DFT results

1. LaCu₅ (space group F4̄3m, no. 216): r²SCAN reflectivity at 450 nm 49 %, reflectivity at 550 nm 57 %, reflectivity at 633 nm 56 %, reflectivity at 650 nm 56 %
2. Mg₂Pd₈Pt₃ (space group P1̄, no. 2): r²SCAN shear modulus 56.6 GPa, elastic modulus 153 GPa, ν 0.35, D_calc 12.5 g/cm^3, bulk modulus (K) 175 GPa, universal anisotropic index 1.2
3. ordered Hf₀.₅Zr₀.₅Ag₃ (space group Pmm2, no. 25): r²SCAN Fermi-level DOS including spin-orbit effects 0.59 per eV per atom
4. Nb15W (space group Cmmm): r²SCAN n(Nb 4d) per atom summed over filled states 4.2, mean energy of the filled niobium 4d states measured from the Fermi level -1.68 eV, n(W 5d) per atom summed over filled states 4.9, mean energy of the filled tungsten 5d states measured from the Fermi level -1.88 eV